First-principles data

tetragonal CuRhHfSi2 (I-4m2) / r²SCAN (remark: without LO-TO splitting) / highest-frequency Γ mode without LO–TO splitting: 527 cm-1
trigonal Cu2AgPd3 (P-3m1), shear strain of +3.6% between the [11-20] and [0001] directions / r²SCAN (remark: without LO-TO splitting) / highest-frequency Γ mode without LO–TO splitting: 246 cm-1
Sc4Sb2AsTe (Cmmm), on the lattice of Sc4Bi2AsTe / r²SCAN (remark: without LO-TO splitting) / highest-frequency Γ mode without LO–TO splitting: 244 cm-1
tetragonal Ru2LaSiAs (I4mm) / HISS (remark: without LO-TO splitting) / highest-frequency Γ mode without LO–TO splitting: 382 cm-1
trigonal ordered Hg0.25Mg0.75S0.25Te0.75 (P3m1) / LDA (remark: without LO-TO splitting) / highest-frequency Γ mode without LO–TO splitting: 370 cm-1
cubic SnRhMnTi (F-43m) / optB88-vdW (remark: without LO-TO splitting) / highest-frequency Γ mode without LO–TO splitting: 231 cm-1
CaMnCoP2 (I-4m2) / GGA-PBEsol (remark: without LO-TO splitting) / highest-frequency Γ mode without LO–TO splitting: 434 cm-1
rhombohedral ZnPdY2O6 (R-3) / GGA-PBEsol (remark: without LO-TO splitting) / highest-frequency Γ mode without LO–TO splitting: 627 cm-1